DFT results

When the Mg$_{\mathrm{Lu}}$ defect in lanthanum yttrium lutetium oxide La$_2$YLuO$_6$ (#14) (1 in 4) is calculated with DD-PBE0, the net spin moment of the cell is 1 μB and the largest spin moment on one atom is 0.171 μB. We ran DFT-PBEsol on the Ge$_{\mathrm{Ga}}$ defect in GaKPo$_2$ (#140) (1 in 8) (remark: doubtful) and found that its net spin moment of the cell is 0.426 μB and its largest spin moment on one atom is 0.038 μB. We ran BEEF-vdW on a neutral Cu interstitial in SnCl2 (C2/m) (27-atom cell) and found that its net spin moment of the cell is 1.001 μB and its largest spin moment on one atom is 0.216 μB. When a neutral Li interstitial in La2ScFeO6 (P-1) (30-atom cell) is calculated with DFT (r2SCAN) (remark: not the ground state), the net spin moment of the cell is 14 μB and the largest spin moment on one atom is 4.050 μB.